At the PBEsol+D3 level, a neutral Ga vacancy defect (VGa) (next to 3 As and 1 Sb) in Ga3PAsSb (P3m1, trigonal) (24-atom cell) (remark: doubtful) shows a total spin moment per cell of 0.129 Bohr magnetons and a maximum local spin moment of 0.023 Bohr magnetons.
At the DFT-PBEsol level, In substituting for Ge (site 1 of 2) in 4H-Ge (P63/mmc) (12.5% In) (remark: doubtful) shows a total spin moment per cell of 0.133 Bohr magnetons and a maximum local spin moment of 0.024 Bohr magnetons.